With HSE06, we obtain for BeZn2 in I4/mmm a computed band gap of 0.0 eV. Calculations on Na2HgO2 in I4/mmm with GW (G0W0@PBE) yield a computed band gap of 3.5 eV. Calculations on Sc3S2 in R-3m (+4.5% shear strain between [11-20] and [0001]) with HSE12 yield a computed band gap of 0.0 eV. Calculations on La2O7Ti2 in C2/m with HSE06 yield a computed band gap of 5.8 eV. Measurements on La2O7Ti2 (monoclinic perovskite, P21) find a band gap of 3.8 eV.